Computed values

Task: estimate the r²SCAN result for NaScSbBr (P4/mmm) (no spin).
Answer: density 4.33 g cm⁻³, atomization energy per atom 3.67 eV atom⁻¹ and density of states at the Fermi level 0.07 per eV per atom

Q: What does r²SCAN give for YCo2In (Pmma)?
A: The density is 7.35 g cm⁻³, the decomposition energy (negative if stable) is 21 meV per atom, the atomization energy per atom is 4.29 eV atom⁻¹ and the density of states at the Fermi level is 0.55 per eV per atom.

Task: estimate the GGA-PBE result for thallium iron selenide (TlFeSe2) (C2/m).
Answer: density 6.33 g cm⁻³, decomposition energy (negative if stable) -18 meV per atom and atomization energy per atom 3.41 eV atom⁻¹

Task: estimate the r²SCAN result for lithium beryllium arsenide (LiBeAs) (P63mc).
Answer: density 3.76 g cm⁻³, decomposition energy (negative if stable) 28 meV per atom and atomization energy per atom 3.30 eV atom⁻¹
As measured, LiBeAs (ZrSiS type, P4/nmm) has a density of 3.41 g/cm³ (single crystal).

Q: What does r2SCAN+D3 give for α-TiNBr?
A: The density is 4.31 g cm⁻³ and the decomposition energy (negative if stable) is -47 meV per atom.

Task: estimate the r2SCAN+rVV10 result for FeAlO2(OH)2 (Pm).
Answer: density 4.05 g cm⁻³, decomposition energy (negative if stable) 48 meV per atom and atomization energy per atom 5.07 eV atom⁻¹

Q: What does GGA-PBE give for K2PdO3 (C2/m) (no spin)?
A: The density is 4.41 g cm⁻³ and the atomization energy per atom is 3.35 eV atom⁻¹.
In experiments on K2PdO3 (orthorhombic), the density is 3.6 g/cm³ (single crystal, X-ray density, X-ray diffraction).

Q: What does r2SCAN+rVV10 give for cesium selenide (Cs2Se) (Fm-3m)?
A: The density is 3.94 g cm⁻³, the decomposition energy (negative if stable) is 17 meV per atom and the atomization energy per atom is 2.72 eV atom⁻¹.
As measured, Cs2Se (phase not stated) has a density of 4.39 g/cm³ (pycnometric) and a cohesive energy of 2.85 eV per atom (heats of formation).

Q: What does GGA-PBE give for NdRhSn intermetallic (P-62m)?
A: The density is 8.96 g cm⁻³, the decomposition energy (negative if stable) is -68 meV per atom and the density of states at the Fermi level is 0.86 per eV per atom.

Task: estimate the GGA-PBEsol result for KClO3 (Pnma).
Answer: density 2.34 g cm⁻³
Experiment gives KClO3 (monoclinic, P21/m) a density of 2.338 g/cm³.

Q: What does r²SCAN give for CsSrBi intermetallic (P4/nmm)?
A: The density is 4.70 g cm⁻³, the decomposition energy (negative if stable) is -71 meV per atom and the atomization energy per atom is 2.50 eV atom⁻¹.

Task: estimate the r2SCAN+U+rVV10 result for rubidium nickel manganese bromide (Rb2NiMnBr6) (I4/m).
Answer: density 4.49 g cm⁻³